Within SevenNet-l3i5 (machine-learned potential), MgSnAl$_{4}$O$_{8}$ [C2/m, no. 12] is found to have a lowest ω$_{opt}$(Γ) (< 0 if imaginary) of -117.5 1/cm.
Within PBE+D3(BJ), NbWSe$_{3}$Te [P3m1, no. 156] (+1.5% biaxial strain in the (0001) plane) is found to have an electronic DOS in a window of about ±0.2 eV centered on the Fermi energy of 0.595 states/eV per atom, a strain energy per atom of 4.800 meV atom⁻¹ and a mean in-plane stress (negative in compression) of 2.645 GPa.